crystal & case & method & remark & change in defect formation energy at -1% strain under uniaxial stress along [100], charge state 0 [meV] \\
\hline
monoclinic Ga2O3 & Li incorporated on the Ga sublattice neighboring S incorporated on the O sublattice (Li(Ga)–S(O)), lowest formation energy configuration for each q & HSE06 hybrid DFT & a charge isn't stable at this strain; not checked against measurements & 50 \\